Computed values

We ran r2SCAN+rVV10 on the reaction O-Cr(C5H5)* + H2O → O-Cr(OH)* + CpH (co-reactant's ligand exchange; following O-H* + CrCp2 → O-Cr(C5H5)* + CpH; the grafted Cr is bonded to one O and one OH of the surface) on hydroxylated α-cristobalite SiO2(101) with 4.9 single silanols per nm² (1.63 nm² cell) (remark: not checked against measurements) and found that its adsorption energy before reaction (negative if bound) is -0.89 eV, its overall reaction energy, from separated reactants to separated products is 0.72 eV, its reaction energy from separated reactants to adsorbed products, before desorption is -0.60 eV and its desorption energy of the gaseous product is 1.32 eV.

When the etch step (*Si)2(*SiH)Si(NH2) + HBr(g) → (*Si)2(*SiH)SiBr + NH3(g) (HBr replacing NH2) on Si(100)-(2×1) surface with one NH2 and one H per dimer (all NH2 on the same side of the dimer row) (1.18 nm² cell) is calculated with HSE06-D3(BJ)//r2SCAN+rVV10 with a ωB97M-V cluster correction (remark: not checked against measurements; a proton is already shared or passed in the adsorbed state), the reactant adsorption energy (negative if bound) is -1.02 eV.

When the etch step (*GeH)(*Si)2SiH + HCl(g) → (*Si)2SiHCl + *GeH2 (HCl breaking the Si-Ge dimer bond) on (100)-oriented Si0.5Ge0.5 with a 2×1 surface whose dimer atoms each carry one H (at the Si that starts bonded to H at 1.49, Si at 2.35, Si at 2.36 and Ge at 2.46 Å, whose 2.46 Å bond breaks, 1.22 nm² cell) is calculated with HSE06-D3(BJ)//r2SCAN+rVV10 (remark: not checked against measurements; one random arrangement of the alloy), the reactant adsorption energy (negative if bound) is -0.19 eV and the energy change on forming the product from the separated reactants is -0.88 eV.

When the etch step (*N)2(*NH)Si(CF3) + HCl(g) → (*N)2(*NH)SiCl + CHF3(g) (HCl replacing CF3) on β-Si3N4(0001) with 6.0 NH2 and 6.0 NH per nm² (1.50 nm² cell) is calculated with RPBE//r2SCAN+rVV10 (remark: not checked against measurements; a proton is already shared or passed in the adsorbed state), the reactant adsorption energy (negative if bound) is -0.44 eV.

When the reaction SbH3(g) → SbH2* + H* (dissociative adsorption) at the two atoms of one dimer (bare Ge and bare Ge) on 2×1 reconstruction of the clean Ge(001) surface (2.56 nm² cell) is calculated with r2SCAN+rVV10 (remark: not checked against measurements), the adsorption energy before reaction (negative if bound) is -0.82 eV and the E(product) − E(separated reactants) is -1.97 eV.